DFT results

1. elementary step Zn(C₂H₅)(acac)* → Zn(C₂H₅)* + acac* over the Ru(0001) slab, acac: acetylacetonate: rev-vdW-DF2 (remark: this method missed its lab check) barrier height from the adsorbed reactant to the transition state 0.11 eV, ETS relative to the gas-phase reactant -2.48 eV
2. dissociation of adsorbed CH₂ into CH* and H* on Si-terminated t-WSi₂(112) (tetragonal): rev-vdW-DF2 (remark: this method missed its lab check; the surface itself rearranges) barrier height from the adsorbed reactant to the transition state 0.73 eV
3. bond scission in adsorbed C₂H₂ to give 2 CH* on Mo(111): optB88-vdW//rev-vdW-DF2 (remark: the same calculation in rev-vdW-DF2 missed its lab check; the saddle has no imaginary mode on a rigid slab) barrier height from the adsorbed reactant to the transition state 0.89 eV, ETS relative to the gas-phase reactant -2.34 eV
4. surface reaction CH₃NCH_ads → CH₃N_ads + CH_ads at the Al/Ni-terminated (110) surface of NiAl: RPBE//rev-vdW-DF2 barrier height from the adsorbed reactant to the transition state 1.08 eV
5. decomposition of adsorbed CHCH(O)CHCHC to adsorbed CCHCHCHO and adsorbed CH on the W(110) surface: optB88-vdW//rev-vdW-DF2 (remark: the same calculation in rev-vdW-DF2 missed its lab check) barrier height from the adsorbed reactant to the transition state 0.37 eV
6. the reaction SiHF3* → SiF3* + H* on Ir(111): rev-vdW-DF2 (remark: this method missed its lab check; the path may rise further; it probably has a faster way to split; only an estimate, as no saddle converged) barrier height from the adsorbed reactant to the transition state 0.01 eV, ETS relative to the gas-phase reactant -0.21 eV
7. dissociation of adsorbed SiBrCH₃ into adsorbed CH₃ and SiBr on the Si-terminated (112) surface of tetragonal MoSi₂: r2SCAN+rVV10//rev-vdW-DF2 (remark: the same calculation in rev-vdW-DF2 missed its lab check; the surface itself rearranges) barrier height from the adsorbed reactant to the transition state 1.22 eV
8. the reaction SiFI2* → SiFI* + I* on Co/Si-terminated CoSi(100): optB88-vdW//rev-vdW-DF2 (remark: the same calculation in rev-vdW-DF2 missed its lab check) barrier height from the adsorbed reactant to the transition state 0.23 eV
9. the reaction H2O* → OH* + H* on Rh(111) precovered with 11.9 O per nm², 1.01 nm² cell: optB88-vdW//rev-vdW-DF2 (remark: the same calculation in rev-vdW-DF2 missed its lab check on clean surfaces' barriers) barrier height from the adsorbed reactant to the transition state 1.59 eV, activation energy of the reverse reaction from the separately adsorbed products 0.18 eV, ETS relative to the gas-phase reactant 0.87 eV, transition-state energy relative to that on the clean surface, both referenced to the gas phase 0.44 eV
10. dissociation of cyclo[C(CH₂)CHCHCHCH]* into cyclo[C(CH)CHCHCHCH]* and H* on the Ni-terminated (100) slab of δ-Ni₂Si (b < a < c): rev-vdW-DF2 (remark: this method missed its lab check) barrier height from the adsorbed reactant to the transition state 1.22 eV, ETS relative to the gas-phase reactant -1.51 eV
11. the reaction MoNBr* → MoN* + Br* on Mo/N-terminated β-Mo2N(001): RPBE//rev-vdW-DF2 (remark: the saddle has no imaginary mode on a rigid slab) barrier height from the adsorbed reactant to the transition state 0.96 eV
12. elementary step SiF₂I* + * → SiFI* + F* on TaSi₂(101̄2) with Si termination: RPBE//rev-vdW-DF2 barrier height from the adsorbed reactant to the transition state 0.62 eV
13. SiCl₂I* → SiCl₂* + I* on C49 TiSi₂(021) (Si-terminated, a < c < b setting): optB88-vdW//rev-vdW-DF2 (remark: the same calculation in rev-vdW-DF2 missed its lab check; the surface itself rearranges; a bond is so stretched that an adsorbate may be little more than its pieces) barrier height from the adsorbed reactant to the transition state 0.38 eV
14. CHNH* dissociation to CNH* + H* on the NiSi(111) surface exposing both Ni and Si: rev-vdW-DF2 (remark: this method missed its lab check) barrier height from the adsorbed reactant to the transition state 1.57 eV
15. the reaction CH3NH2* → CH2NH2* + H* on Al/Co-terminated CoAl(110): r2SCAN+rVV10//rev-vdW-DF2 (remark: the same calculation in rev-vdW-DF2 missed its lab check; the slab's lower magnetic state isn't used) barrier height from the adsorbed reactant to the transition state 0.73 eV, ETS relative to the gas-phase reactant -0.56 eV